rhombohedral RbLaIn2Br6 (R3) was studied in r2SCAN+rVV10, where its hole mass (in the ab plane) equals 2.3 m_e and its hole mass (along c) equals 39 m_e. cubic Rb2ZnMnCl6 (Fm-3m) was studied in r2SCAN+U+rVV10, where its nearest neighbours (Zn–Cl) equals 2.45 Å, its nearest neighbours (Mn–Cl) equals 2.52 Å and its nearest neighbours (Rb–Cl) equals 3.51 Å. BaSrCa2Cl8 (P2/m) was studied in r2SCAN+rVV10, where its field gradient Vzz (Ba) equals 4.43 ×10²¹ V/m², its field gradient's asymmetry (Ba) equals 0.33, its quadrupole coupling size (Ba) equals 25.3 MHz, its highest NQR line (Ba) equals 12.9 MHz, its field gradient Vzz (Sr) equals 2.70 ×10²¹ V/m² and its field gradient's asymmetry (Sr) equals 0.46. Within DFT (r2SCAN), orthorhombic Au2InSb (Amm2) is found to have an absorption of a small sphere in water (400 to 700 nm) of 11 μm²/μm³ and an absorption of a small sphere in water (700 to 1350 nm) of 1.9 μm²/μm³. triclinic BaAg2SiTeSe3 (P1) was studied in r2SCAN+rVV10, where its mean Bader charge (Ag) equals 0.25 e, its mean Bader charge (Ba) equals 1.48 e, its mean Bader charge (Si) equals 1.93 e, its mean Bader charge (Te) equals -0.67 e and its mean Bader charge (Se) equals -1.08 e. FePd6Ga (P4/mmm) was studied in DFT (r2SCAN), where its shear modulus equals 52.3 GPa, its Young's modulus equals 143 GPa, its Poisson ratio equals 0.37, its density equals 10.9 g/cm³, its hydrostatic bulk modulus equals 180 GPa and its universal anisotropy index equals 1.3. tetragonal Sr2PtZn3Al4 (P-4m2) was studied in DFT (r2SCAN), where its elastic constant (C11) equals 123 GPa, its elastic constant (C12) equals 21.4 GPa, its elastic constant (C13) equals 50.6 GPa, its elastic constant (C33) equals 107 GPa and its elastic constant (C66) equals 31.5 GPa. tetragonal Pd4Au3Pb (I4/mmm) was studied in DFT (r2SCAN), where its reflectance (450 nm) equals 53 %, its reflectance (550 nm) equals 58 %, its reflectance (633 nm) equals 60 % and its reflectance (650 nm) equals 59 %. monoclinic SrNiF5 (P2_1/c) was studied in r2SCAN+U, where its nearest neighbours (Ni–F) equals 1.78 Å and its nearest neighbours (Sr–F) equals 2.50 Å. Within DFT (r2SCAN), ZnRh5S8 (F-43m) is found to have a formation energy of -0.61 eV per atom. Sr5Ga2Bi6 (Pbam) was studied in r2SCAN+rVV10, where its theoretical band gap equals 0.00 eV. Within r2SCAN+rVV10 shifted to the HSE06 gap, triclinic CsZrPS5 (P-1) is found to have a refractive index at 589 nm (at 19° from a) of 2.24, a refractive index at 589 nm (at 28° from c) of 2.38 and a refractive index at 589 nm (at 7° from b) of 2.47.